Computed values

RPBE//rev-vdW-DF2 gives the reaction ZrCp2Cl* → ZrCp2* + Cl* on Si-terminated ZrSi2(021) (axes c < a < b) (remark: this method puts whole depositions too far uphill) a reaction energy relative to isolated adsorbed species, without coadsorbate interactions of -0.30 eV.
rev-vdW-DF2 gives the reaction MoOI2* → MoI2* + O* on Si-terminated Mo5Si3(110) (remark: this method puts whole depositions too far uphill) a reaction energy relative to isolated adsorbed species, without coadsorbate interactions of -0.80 eV.
HSE06-D3(BJ)//r2SCAN+rVV10 gives the etch step (*N)(*O)2Si(NH2) + H2O(g) → (*N)(*O)2Si(OH) + NH3(g) (H2O replacing NH2) on amorphous Si2N2O with 1.7 NH2, 3.4 OH and 3.4 NH per nm² (at the Si that starts bonded to O at 1.63, O at 1.64, N at 1.71 and N at 1.72 Å, whose 1.71 Å bond breaks, 1.18 nm² cell) (remark: not checked against measurements; its edge-sharing tetrahedra may be unusually reactive; one patch of a glass that a learned potential made; one site of one small amorphous model; the surface is metastable, as it has a lower form) a reaction energy from separated reactants to separated products of -0.34 eV, an E(adsorbed products) − E(separated reactants) of -0.90 eV and a desorption energy of the gas-phase product of 0.56 eV.
rev-vdW-DF2 on r2SCAN+rVV10 geometries gives the reaction Si-C + CH3OH → Si-OCH3 + H-C of one molecule with one Si-C bond in amorphous SiBCN network in which 8% of the atoms are hydrogen (simulation cell Si28B24N54C8H10) (attack on Si bonded to 3 N and 1 C, cleaving one 1.93 Å bond to C that carries 2 B and 2 Si, at 95°, 112° and 129° to that bond, site chosen for low TS energy) (remark: the same calculation in r2SCAN+rVV10 missed its lab check on reaction energies; the glass is a bond-switching model; other bonds change too; this glass's gap and easiest reactions may be those of defects) an E(product) − E(empty glass) − E(free molecule) of 0.08 eV.